Computed values

rhombohedral Be$_{3}$HgS$_{3}$Te in No. 160 | PBEsol | lowest ω$_{opt}$(Γ) (< 0 if imaginary): 16.74 1/cm
cubic Ni$_{7}$Re in No. 225 | PBEsol | lowest ω$_{opt}$(Γ) (< 0 if imaginary): 105.6 1/cm